First-principles data

RPBE//rev-vdW-DF2 gives the dissociation of adsorbed HBr into adsorbed Br and H on Mo(110) (remark: the saddle is mainly another motion than the bond's breaking; the top lies below the separated reactants or products) an activation barrier from the adsorbed reactant of -0.02 eV and an energy of the transition state relative to the gas-phase reactant of 0.03 eV. LAK on r²SCAN geometries gives an O atom (bonded to 1 In and 3 Zn; 3.93 Å from the defect) at an O vacancy (charge +2; the missing O was bonded to 4 In; nearest metals In at 2.2 Å, In at 2.4 Å, In at 2.4 Å, In at 2.4 Å and Zn at 3.6 Å) in a-In–Ga–Zn–O with cation ratio In:Ga:Zn = 5:1:3 (remark: such values missed their lab check; a learned potential made the glass; the sign means little, as η is near 1) a quadrupole coupling C_Q of ¹⁷O of 2.04 MHz. PBEsol ΔSCF on r²SCAN+rVV10 geometries gives a surface Ga atom (bonded to 3 O, and to N of the adsorbate; 1.1 Å below the adsorbate-free surface's top heavy atom) beside reacted SiH3(NiPr2) (split into C6H16NSi (on Ga and O) and H (on Zn)) on bare amorphous InGaZnO4 (coverage 0.86 per nm²) (remark: its lab check passed, but had no case like this; one small patch, and a learned potential made the glass; other products may be lower) a core-level Ga 2p3/2 binding-energy shift (relative to the substrate's own line) of 1.00 eV. transition-state theory on rev-vdW-DF2//r²SCAN+rVV10 predicts that the reaction [C6H6N]* + HfCl4 → Cl* + [C6H6N]HfCl3 at a full inhibitor layer of aniline (bound by aniline + OH* → C6H6N* + H2O; 2.7 per nm²), less one molecule per cell, on amorphous MoO3 with an OH density of 4.1 nm⁻², as a model of native Mo oxide (A = 1.46 nm², P = 10 Pa) (remark: not checked against measurements; a structure isn't fully relaxed; no saddle was found; one patch of a glass that a learned potential made; the products lie above the transition state; with estimated vibrations) has a log10 of the net rate per site in s⁻¹, ignoring competing reactions (150 °C) of -6.2, a log10 of the net rate per site in s⁻¹, ignoring competing reactions (250 °C) of -3.7 and a log10 of the net rate per site in s⁻¹, ignoring competing reactions (350 °C) of -2.3. r²SCAN+rVV10 gives the reaction Si-H + HF → Si-F + H2 of one molecule with one Si-H bond in amorphous H12Si108 (a-Si:H, 10 at.% H) (typical-bond average, N = 3) (remark: barely checked against measurements; a learned potential made the glass; probably about 0.2 eV too low, to judge by coupled cluster on molecules) an activation barrier (from the molecule's lowest state beside the bond) of 1.39 eV. rev-vdW-DF2 predicts that the reaction Ru(CH2CHCHCH2)* + O* → Ru* + CH2CHCHCH2O* on Ru(10-15) (remark: this method puts whole depositions too far uphill) has a reaction energy (each species adsorbed separately) of 1.08 eV. transition-state theory on r²SCAN+rVV10 predicts that HfCl4 adsorbed on a full inhibitor layer of butanoic acid (bound by nPrCOOH + NH2* → C4H7O2* + NH3; 4.3 per nm²) on amorphous Si3N4 with 4.3 NH2 and 4.3 NH per nm² (1.16 nm² cell) (remark: not checked against measurements; one patch of a glass that a learned potential made; the slab has a lower form; with estimated vibrations) has a Arrhenius activation energy of molecular desorption (250 °C) of 1.20 eV, a log10 of the prefactor of molecular desorption in s⁻¹ (250 °C) of 18.8, a log10 of the rate constant of molecular desorption in s⁻¹ (150 °C) of 4.5, a log10 of the rate constant of molecular desorption in s⁻¹ (250 °C) of 7.2 and a log10 of the rate constant of molecular desorption in s⁻¹ (350 °C) of 9.1. HSE06 gives an O atom (bonded to 1 Zn at 2.03 Å and 3 In at 2.06 to 2.25 Å; 4.9 Å into the amorphous In3GaZn2O8 from the interface) in a stack of amorphous HfO2 on amorphous In3GaZn2O8 (remark: one small model of the interface) an intrinsic-atomic-orbital (IAO) charge of O (ground state) of -0.95 e.